{"compound": "SrAlInGe2O8", "space_group": "P3", "method": "HSE06", "remark": "doubtful: it includes the strain energy of another functional's geometry", "mixing energy relative to SrAl2Ge2O8 and SrIn2Ge2O8 in the P-3 structure [meV atom⁻¹]": 28.22}